Formula	Symmetry	Method	Remark	ω_max(Γ) [1/cm]
RuCuAl2	P4/mmm	r²SCAN	without LO-TO splitting	421